First-principles data

(110)-oriented rock-salt MgO/ZnO superlattice, period of 1 + 1 cation planes, relaxed to zero stress by r²SCAN+rVV10 (remark: not checked against measurements) -> energy relative to 0.5 rock-salt MgO + 0.5 wurtzite ZnO 68.8 meV per formula unit